Simulation summary

| formula | symmetry | system | theory | remark | result |
|---|---|---|---|---|---|
| solid Gd(thd)3(bipy) | - | molecular crystal, space group P-1, 2 formula units per primitive cell, hypothetical packing copied from the Dy analogue | rev-vdW-DF2 | this method missed its lab check on differences between like compounds; probably too high, as the crystal has no thermal expansion or disorder | sublimation entropy at 298 K and 1 bar 346 J/(mol K) |
| amorphous-phase GeO2 | - | reaction Ge-O + HBr → Ge-Br + H-O of one molecule with one Ge-O bond, at one 1.76 Å bond picked as typical, with the attacked Ge bonded to 4 O, and the leaving O to 2 Ge at an angle of 116° to the bond | transition-state theory on r2SCAN+rVV10 | not checked against measurements; a learned potential made the glass; the highest of 2 saddles; rough, as the saddle's unstable mode wasn't resolved; the attacked bond doesn't fully break; no tunnelling or back reaction | log10 of the prefactor in s⁻¹ (including the zero-point term, 25 °C) 10.8; log10 of the rate constant in s⁻¹ (once the molecule is beside the bond, 400 °C) 7.2; log10 of the rate per bond in s⁻¹ (in equilibrium with the gas at 1 bar, 400 °C) 0.1; log10 of the prefactor in s⁻¹ (including the zero-point term, 400 °C) 11.4; log10 of the rate constant in s⁻¹ (once the molecule is beside the bond, 900 °C) 9.2; log10 of the rate per bond in s⁻¹ (in equilibrium with the gas at 1 bar, 900 °C) 2.2 |
| amorphous In-Ga-Zn-O (In:Ga:Zn = 2:3:1) | - | Ga atom (bonded to 5 O at 1.89 to 1.98 Å), defect-free, quenched sample 8 | r2SCAN meta-GGA | such values missed their lab check; a learned potential made the glass | quadrupole coupling C_Q of ⁷¹Ga 21.6 MHz; field-gradient asymmetry η 0.43 |
| reaction Mo(C6H6)(CO)3* → Mo(cyclo[CCHCHCHCHCH])(CO)3* + H* on Mo(110) precovered with 9.1 CO per nm² | - | 1.75 nm² cell | r2SCAN+rVV10//rev-vdW-DF2 | the same calculation in rev-vdW-DF2 missed its lab check on clean surfaces' barriers; the barrier may be too high, as the path starts above the reactants' lowest state; it binds differently on the clean surface | energy of the transition state less that on the clean surface, both relative to the gas 2.18 eV |
| intermediate of the gas-phase reaction Hf(CH3O)(MeCp)2(CH3) + HOSiH2OSiH2OH → Hf(OSiH2OSiH2OH)(CH3O)(MeCp)(CH3) + MeCpH | - | singlet, whose only reacting bonds are the old H-O and the new H-C; path: direct proton transfer from the second OH; second reactant: a molecular model of a pair of neighbouring silanols; surface modeled: silica; MeCpH: 1-methylcyclopentadiene | ωB97X-D3(BJ) | - | Hf-O distance (bond that the reaction forms) 3.19 Å; Hf-O Mayer bond order (bond that the reaction forms) 0.07; H-C distance (bond that the reaction forms) 1.11 Å; H-C Mayer bond order (bond that the reaction forms) 0.91; H-O distance (bond that the reaction forms) 3.45 Å; H-O Mayer bond order (bond that the reaction forms) 0.00 |
| amorphous In-Zn oxide (In:Zn = 5:1) | - | H atom (of a hydroxyl; nearest O at 1.018 and 1.55 Å; its O has In at 2.10 Å (which has 5 O), In at 2.23 Å (5 O), In at 2.36 Å (6 O)) at an O vacancy holding two H (charge +2; as one H on metal and a hydroxyl; the missing O was bonded to 2 In and 1 Zn; nearest metals Zn at 1.9 Å, In at 2.3 Å, In at 2.5 Å, Zn at 2.7 Å and In at 3.4 Å) | LAK on r2SCAN geometries | such values missed their lab check, which had only other elements; a learned potential made the glass | quadrupole coupling C_Q of ²H 0.149 MHz; field-gradient asymmetry η 0.09 |
| hexagonal GaN | - | Mn–Be defect pair (Mn_Ga–Be_Ga), charge +1, Cs symmetry, local vibrational mode: the highest of 3 found about its light atoms, in a phonon gap | HSE06 at r2SCAN's lattice | its lab check passed, but had no case like this | harmonic wavenumber 470 cm-1 |
| V at the coincidence interface of Mo(110) with bcc Ta(110) | - | one solute atom per 0.63 nm², matched at 9:8 surface cells, rotated by 19.5°, Ta strained by 1.1% and 1.1% | r2SCAN meta-GGA | not checked against measurements; an idealized interface, with no sites tried inside the Ta; an atom of the conductor has entered the other material | segregation energy from a substitutional site in bulk Mo (negative if bound) (most stable site) 0.06 eV |
| heavily selenium-doped β-Ga2O3 (C2/m) with dopants occupying 5.56% of the oxygen sites (3.2×10²¹ atoms/cm³) | - | periodic array of neutral dopants, site beside 3 Ga (1 of them tetrahedral), at the undoped r2SCAN lattice, no spin-orbit coupling | LAK on r2SCAN geometries | not checked against measurements | dopant scattering potential for electrons (rms matrix element times cell volume, between states 0.87 Å⁻¹ apart and 1.74 eV from the band edge) 16 eV Å³ |
| amorphous In-Ga-Zn oxide (In:Ga:Zn = 2:1:2) | - | In atom (with a share of the trapped electrons; neighbours O at 2.11, 2.23, 2.24, 2.25 and 2.41 Å; nearest metal In at 2.93 Å; 1.97 Å from the defect) at an O vacancy (charge 0; the missing O was bonded to 2 In and 1 Ga; nearest metals In at 1.5 Å, In at 2.0 Å, Ga at 2.1 Å, Ga at 3.2 Å and Zn at 3.4 Å) | r2SCAN ΔSCF | not checked against measurements; a learned potential made the glass | core-level In 3d binding-energy shift (relative to its element's mean in the defect-free film) -0.44 eV |
| tin-doped α-Ga2O3 (R-3c), 6.25% Ga-site substitution, 2.6×10²¹ cm⁻³ | - | periodic array of neutral dopants, at the undoped r2SCAN lattice, no spin-orbit coupling | HSE06 on r2SCAN geometries | not checked against measurements | number of free electrons per dopant 1; computed band gap of the undoped host 4.616 eV |
| a-SiO2 with a surface fluorine concentration of 4.1 at./nm² | - | etch step (*O)2SiF2 + CF3(g) → (*O)SiF2• + *OCF3 (CF3• breaking the Si-O back bond, from the O side), at a site with one Si that starts bonded to F at 1.56, F at 1.58, O at 1.60 and O at 1.61 Å, whose 1.61 Å bond breaks, 1.45 nm² cell | r2SCAN+rVV10 | one patch of a glass that a learned potential made; one site of one small amorphous model; the surface is metastable, as it has a lower form | O-C distance at the transition state (a bond that the reaction forms) 1.65 Å; Si-O distance at the transition state (a bond that the reaction breaks) 1.82 Å; lower bound on the transition state's imaginary frequency 563 cm-1 |
| rutile SnO2 | P42/mnm | Sn-site Re, in its lowest form at each charge | DD-r2SCAN | the supercell may bias an open shell's anisotropy; not checked against measurements | slope of the formation energy with tensile biaxial strain in the (001) plane (charge +1, Fermi level at the valence band top) 85 meV/%; slope of the formation energy with tensile strain under uniaxial stress along [100] (charge +1, Fermi level at the valence band top) 17 meV/% |
| surface reaction Al(N(CH3)2)Cl2(ads) → Al(N(CH3)2)Cl(ads) + Cl(ads) on aluminum-terminated Ni2Al3(10-11) | - | - | RPBE//rev-vdW-DF2 | this method puts whole depositions too far uphill | reaction energy (each species adsorbed separately) -0.05 eV |
| F at an interstitial site near the interface between (001)-oriented silicon and its SiO2 overlayer in model 2 | - | 1.3 Å into the Si from interface 1, bonded to 2 Si at charge +1, bonded to 1 Si at charge -1 | HSE06 hybrid DFT | one site in one model; shallow levels aren't counted; includes a wider rearrangement of the stack; its rebonding leaves an atom further out short of a bond; the defect moves or rebonds away from this site; its depth differs with its charge | stable charge with the Fermi level at the VBM of Si 1 e; stable charge with the Fermi level at the CBM of Si -1 e |
| reactant complex of the gas-phase reaction MoCp2 + Si(OH)(NH2)3 → MoH(OSi(NH2)3)Cp2 | - | triplet; second reactant: a molecular model of a silanol on nitride; surface modeled: silicon nitride | PBE0-D3(BJ)//ωB97X-D3(BJ) | not checked against measurements | enthalpy at 298 K relative to the separated reactants -32.1 kJ/mol |
| gaseous GeEt3 | - | name: triethylgermanium | binary-encounter-Bethe (BEB) theory on G0W0 levels//ωB97X-D3(BJ) | not checked against measurements | electron-impact ionization rate coefficient (Maxwellian electrons, kT = 2 eV) 9.3e-16 m³/s; electron-impact ionization rate coefficient (Maxwellian electrons, kT = 3 eV) 6e-15 m³/s; electron-impact ionization rate coefficient (Maxwellian electrons, kT = 5 eV) 3.5e-14 m³/s; electron-impact ionization rate coefficient (Maxwellian electrons, kT = 10 eV) 1.7e-13 m³/s |
| initially clean GaAs(110) after adsorption of 3.0 H atoms per nm² | - | reaction 1/2 H2(g) → H(surface), 1.35 nm² cell | HSE06//r2SCAN+rVV10 | r2SCAN+rVV10 missed its lab check on metals | mean reaction energy (from zero up to this coverage) -0.09 eV; mean reaction energy (from 1.5 per nm² up to this coverage) -0.13 eV |
| cubic Y2O3 | Ia-3 | H–Ge defect pair (H_i–Ge_Y), charge +1, spin 1/2, on the Y site with 6 O at a mean 2.28 Å, about C1 symmetry, nucleus: O with 1 Ge at 1.85 Å and 3 Y at 2.33 to 2.54 Å, 1.85 Å from the atom with the most spin | HSE06 hybrid DFT | this charge is never the stable one | principal ¹⁷O hyperfine value (smallest in size) -47.8 MHz; principal ¹⁷O hyperfine value (middle in size) -48.0 MHz; principal ¹⁷O hyperfine value (largest in size) -108 MHz; core-polarization part of the isotropic ¹⁷O hyperfine coupling 15.9 MHz |
| uncoated RuAl(110) substrate | - | ordered monolayer of the carboxylic acid C12H25NO2 (R-COOH → RCOO* + ½ H2, R = 11-aminoundecyl), 3.19 molecules per nm², 2 per cell | rev-vdW-DF2 | this kind of calculation missed its lab check; r2SCAN+rVV10's magnetism here may be an artefact; such tilts were far too large | mean tilt of the tails from the surface normal 57 degrees |
| single Ag interstitial in borosilicate glass containing four B per 15 Si atoms | - | mean over cells' lowest sites | PBEsol on r2SCAN geometries | not checked against measurements; the glass is a bond-switching model | transition level above valence band (+1/0) 3.54 eV; transition level above valence band (0/-1) 4.17 eV |
| monoclinic ZrO2 | - | vacancy–Ti defect pair (v_O–Ti_Zr), charge -1, spin 1/2, on the O site with 3 Zr at a mean 2.09 Å, about C1 symmetry, nucleus: Ti with 6 O at 2.04 to 2.40 Å, part of the defect and with the most spin | r2SCAN on HSE06 geometries | not checked against measurements | quadrupole coupling eQVzz/h of ⁴⁷Ti -22.3 MHz |
| HfO2/SiO2 on Si(001) | - | O atom (bonded to 3 Hf at 1.96 to 2.07 Å; 1.5 Å from the defect's centre; 2.2 Å into the amorphous HfO2 from the SiO2/HfO2 interface nearest the channel's upper face) at an O vacancy (charge +2; 1.6 Å into the amorphous HfO2 from the SiO2/HfO2 interface nearest the channel's upper face) in a stack | HSE06 hybrid DFT | one small model of the interface; includes a wider rearrangement of the stack; atoms move off their sites; the defect has rebonded away from its first site | intrinsic-atomic-orbital (IAO) charge of O (ground state) -0.68 e |
| freestanding (111)-oriented film of cubic HfO2 (P-43m, 5 cation layers thick) | - | with 4 H2O taken up on each face per 44 Å² cell | one-shot HSE06 on r2SCAN+rVV10 orbitals and geometries | not checked against measurements; the film left that phase as it relaxed, and what it became depends on the search; some molecules are loosely bound and turn easily; sensitive to the arrangement of H; the k-mesh can miss a band edge | ionisation energy (face with the higher vacuum level) 8.49 eV; ionisation energy (face with the lower vacuum level) 5.07 eV; electron affinity (face with the higher vacuum level) 4.37 eV; electron affinity (face with the lower vacuum level) 0.96 eV; computed band gap (counting any surface states) 4.1 eV |
| amorphous oxide of Ga and Zn in the atomic ratio 5:1 | - | O atom (neighbours Ga at 1.84 Å (which has 4 O), Ga at 1.87 Å (4 O), Ga at 1.97 Å (5 O); 3.14 Å from the defect) at an O vacancy (charge +2; the missing O was bonded to 3 Ga; nearest metals Ga at 1.5 Å, Ga at 2.0 Å, Ga at 2.8 Å, Ga at 3.0 Å and Ga at 3.4 Å) | LAK with a full core hole on r2SCAN geometries | such values missed their lab check; a learned potential made the glass | shift of the onset of the O K-edge absorption (relative to the same atom without the defect) -0.47 eV; shift of the centroid of the O K-edge absorption (relative to the same atom without the defect) 0.28 eV |
| one Mg_N substitutional defect in the outermost atomic plane of the ε-TaN(10-11) surface with N termination | - | Mg relaxes off the site | RPBE on rescaled rev-vdW-DF2 geometries | the same calculation in rev-vdW-DF2 missed its lab check on pure metals | substitution energy (Mg taken from solid Mg, N returned to gaseous NH3 minus 3/2 H2) 1.63 eV |
| AlSb (F-43m) with Si on 3.12% of the Sb sites (5.4×10²⁰ cm⁻³) | - | periodic array of neutral dopants, at the undoped r2SCAN+rVV10 lattice, no spin-orbit coupling | HSE06 on r2SCAN geometries | not checked against measurements | Fermi level below the valence band edge (undoped host with as many holes in rigid bands) 0.177 eV; density of states at the Fermi level (undoped host with as many holes in rigid bands) 4.6e+21 per eV per cm³ |
| amorphous oxide of In and Zn in the atomic ratio 1:3 | - | Zn atom (bonded to 4 O; 2.34 Å from the defect) at interstitial H (charge +1; as a hydroxyl; nearest metals Zn at 2.3 Å, Zn at 2.5 Å, In at 2.8 Å, In at 2.8 Å and In at 3.0 Å) | LAK on r2SCAN geometries | such values missed their lab check; a learned potential made the glass; includes a lasting rearrangement of the glass; the sign means little, as η is near 1 | quadrupole coupling C_Q of ⁶⁷Zn 11.7 MHz |
| Si vacancy near the SiO2/4H-SiC(1-100) interface | - | 5.5 Å into the 4H-SiC from interface 1, at a site bonded to 4 C | TASK | one site in one model; a metastable level in HSE06; the defect moves or rebonds away from this site; the same calculation in HSE06 missed its lab check | transition level above valence band of 4H-SiC (+1/-1) 1.45 eV |
| hexagonal B1 N1 | P63mc | wurtzite structure, in tension along [0001], other stresses relaxed | r2SCAN meta-GGA | - | distance between the B-N neighbours that the load stretches most (at 10% tensile strain) 1.823 Å; distance between the B-N neighbours that the load stretches most (at 12.5% tensile strain) 2.028 Å |
| entrance-channel complex of the gas-phase ZrCl3F + HF → ZrCl2F2 + HCl protolysis | - | singlet | ωB97M-V//ωB97X-D3(BJ) | not checked against measurements | enthalpy at 298 K relative to the separated reactants -31.8 kJ/mol |
| initially bare 4H-SiC(11-20), after adsorbing 7.5 Cl per nm² | - | removal of one surface atom as SiCl4(g), 1.07 nm² cell | rev-vdW-DF2//r2SCAN+rVV10 | not checked against measurements; an upper bound | removal energy (at the easiest site found, with any ligands taken from the surface) 2.86 eV |